formula, space group, method, result
LiLuMgSe3 (lithium lutetium magnesium selenide), R3m, r²SCAN+rVV10, density 5.27 g/cm³; energy above competing phases 36 meV/atom; cohesive energy 4.42 eV/atom
Li3PS4, I-42m, r²SCANh, net moment 0.0 μB per atom
CsZn2AlTe4 (cesium zinc aluminum telluride), Cmc21, HSE06, theoretical least direct gap 1.54 eV
ScTi2AlC4, Immm, r2SCAN, net moment 0.0 μB per atom